Calculated properties

Within rev-vdW-DF2, Cl transfer to the surface (SiH3Cl* → SiH3* + Cl*) on the Si-terminated CoSi2(111) slab with a preadsorbed Co layer of 5.4 atoms nm⁻² (surface cell area 1.12 nm²) (remark: this method missed its lab check on clean surfaces' barriers; the barrier may be too low, as DFT didn't follow the whole path) is found to have a reverse activation energy relative to the separately adsorbed products of 1.04 eV and an E_TS relative to the gas-phase reactant of -1.77 eV.

the product-side complex of the gas-phase protolysis Hf(N(CH3)2)4 + H2O2 = Hf(N(CH3)2)3(OOH) + HN(CH3)2 (S = 0) was studied in PW6B95-D3(BJ)//ωB97X-D3(BJ) (remark: not checked against measurements), where its enthalpy at 298 K with respect to the infinitely separated reactants equals -152.6 kJ/mol.

The recoil ejection of InF from the surface of bare amorphous InGaZnO4 plus 3.4 HF/nm² (one trajectory at 0 K in a 1.16 nm² cell, InF recoiling as a unit along the outward normal with 13.99 eV, with 4 In-O bonds to the surface and In 1.92 Å under the highest atom, departing fragment: kicked atoms with clinging ligands, less any broken away) was studied in r²SCAN molecular dynamics (remark: a learned potential made the glass), where its inward force on the departing fragment at 11.8 fs equals 4.36 eV/Å, its inward force on the departing fragment at 23.8 fs equals 3.81 eV/Å, its inward force on the departing fragment at 37.3 fs equals 3.81 eV/Å, its inward force on the departing fragment at 53.8 fs equals 4.33 eV/Å, its inward force on the departing fragment at 70.3 fs equals 3.53 eV/Å and its inward force on the departing fragment at 92.8 fs equals 2.66 eV/Å.

an O vacancy near the interface of amorphous HfO2 on amorphous SiO2 (0.6 Å into the amorphous HfO2 from interface 2, total charge 0, reaction: the O vacancy + H2 → 2 H on its cations) was studied in HSE06 (remark: one path at one site in one model; not checked against measurements), where its initial-state energy relative to the isolated neutral site and gas-phase H2 equals 0.99 eV, its transition-state energy relative to the isolated neutral site and gas-phase H2 equals 1.43 eV and its E_FS − E(site⁰) − E(H2, gas) equals -0.70 eV.